Simulation summary

Formula & Symmetry & System & Functional & Result \\
\hline
one Cr atom on free-standing pristine graphene, at 6% biaxial tension & - & where it lands & r2SCAN+rVV10 & Bader charge of Cr 0.65 e; shortest Cr-C distance 2.45 Å \\
cubic copper & Fm$\bar{3}$m & Cr on Cu's site at the extrinsic stacking fault on (111) & r²SCAN & Bader charge of Cr (on the site nearest the fault plane) 0.75 e; distance from Cr to its nearest atom (on the site nearest the fault plane) 2.56 Å; Bader charge of Cr (far from the fault) 0.75 e; distance from Cr to its nearest atom (far from the fault) 2.56 Å; relaxation volume (far from the fault) 3.9 Å³ \\
single Cr atom on freestanding h-BN monolayer with a 21.8° tilt grain boundary of pentagon-heptagon (5-7) pairs containing N-N bonds & - & where it lands from below & r2SCAN+rVV10 & Bader charge of Cr 0.13 e; Hirshfeld moment of Cr 5.61 μB; net spin moment 6 μB; shortest Cr-N distance 2.54 Å; shortest Cr-B distance 2.63 Å \\